First-principles data

We ran r2SCAN on Y3CuGa3 (space group C2/m, No. 12) and found that its resistivity times mean free path along worst axis is 55.1 ×10⁻¹⁶ Ω m².
When Mg2In2Bi (space group P4/mbm) is calculated with r²SCAN+rVV10, the unscreened plasma energy of free electrons is 6.53 eV, the least unscreened plasma energy over polarisations is 5.88 eV, the lowest plasmon is 11.71 eV, the plasmonic quality −ε1/ε2 at 633 nm is 1.9, the sunlight absorbed by an opaque piece is 15 % and the daylight through a 10 nm film is 20 %.
We ran r2SCAN on Ta2CoRhSn2 (space group Pm, No. 6) and found that its distance to the next valence band is 0.00 eV.
When Cs3LiPu2S6 (space group C2/m, No. 12) is calculated with r²SCAN+rVV10 shifted to the HSE06 gap, the refractive index at long wavelengths is 2.30, the electronic permittivity is 5.31, the refractive index at 589 nm is 2.68, the birefringence at long wavelengths is 0.266, the birefringence at 589 nm is 0.694 and the onset of direct absorption at 1 per μm is 1.92 eV.
We ran r²SCAN + SOC on HfFeRuGe (space group F-43m, No. 216) and found that its valence split off energy is 0.002 eV, its valence spin splitting is 0.00 meV and its conduction spin splitting is 0.00 meV.
When VSb3(PO4)4 (space group Pm, No. 6) is calculated with r²SCAN+U, the volume is 13.4 Å³/atom.
When TlOsF6 (space group R-3m, No. 166) is calculated with r2SCAN, the energy of formation is -2.08 eV/atom.
We ran r2SCAN on ScNbSi (space group I4/mmm, No. 139) and found that its colour CIELAB (L*) is 78, its colour CIELAB (a*) is 0.00, its colour CIELAB (b*) is 0.00 and its colour CIELAB (C*) is 0.00.